Calculated properties

transition-state theory on r²SCAN+rVV10 gives RuO4 adsorbed on a full inhibitor layer of (dimethylamino)trimethylsilane (bound by SiMe3(NMe2) + H* → SiC3H9* + C2H7N; 2.8 per nm²) on amorphous SiO2 with 4.1 OH/nm² (10 Pa gas pressure, 1.45 nm² cell) (remark: not checked against measurements; one patch of a glass that a learned potential made; the slab has a lower form; with estimated vibrations) a log10 of the equilibrium fractional coverage by the intact molecule, ignoring reactions (250 °C) of -7.9.